compound; symmetry; functional; remark; calculated band gap [eV]
La3CrN5; I4/mcm, No. 140; HSE06 hybrid DFT; -; 1.25
TmRuF7; P2_1/m, No. 11; HSE06 hybrid DFT; 4f levels left out; 2.57
gallium(III) chloride; C2/m, No. 12; r2SCAN+rVV10; -; 4.70
Sr2Cu4Sn3Ge; P-4m2, No. 115; HSE06 hybrid DFT; -; 0.00